## BaSnS3 (Pnma, no. 62), Ba-site Ho (Ho_{Ba})
HSE06 hybrid DFT results
remark: further charges may be stable; 4f levels left out
transition level ε(+1/0) measured from the VBM: 1.65 eV
transition level ε(+1/0) measured down from the CBM: 0.04 eV

## galena (PbS) (Fm-3m, no. 225), migration of the S vacancy, ion charge: -2, path: the easiest
r2SCAN+rVV10 on a learned potential's paths results
barrier height for migration: 1.56 eV

## Ca3MnBr8 (R-3m, no. 166)
r2SCAN+U+rVV10 results
exfoliation energy (E_exf): 10.5 meV Å⁻²
exfoliation energy per atom: 52 meV/atom
ionisation energy of the monolayer: 7.29 eV
electron affinity of an isolated layer: 2.99 eV

## Ta3Si2(100) (P4/mbm, no. 127), top layer Ta, then Si
r2SCAN meta-GGA results
electron work function: 3.5 eV

## B13C2 (R-3m), (0001) surface, ending in half a plane of B over 3 B
r2SCAN meta-GGA results
shift of the outer B atoms toward the vacuum, relative to the slab midplane: -0.42 Å

## CdAsP (I212121, no. 24), P-site Si (Si_{P}), growth conditions giving the lowest defect formation energy
r2SCAN with HSE06 band edges results
defect formation energy ΔHD,q (q = +2, EF = EV): 1.85 eV
defect formation energy ΔHD,q (q = +1, EF = EV): 1.63 eV
defect formation energy ΔHD,q (q = 0, EF = EV): 2.05 eV
defect formation energy ΔHD,q (q = -1, EF = EV): 2.13 eV

## Cs2CdSn3Se8 (P212121, no. 19), Sn-site Al (Al_{Sn}), Wyck. 4a, frac. coords. 0.23 0.43 0.98
r2SCAN+rVV10 with HSE06 band edges results
remark: further charges may be stable
luminescence band width at 300 K for capture of an electron by the defect with charge 0: 0.43 eV

## Fe3Ge2 (R-3m), (01-12) surface, ending in Fe over Ge
r2SCAN meta-GGA results
E_surf: 1.4 J m-2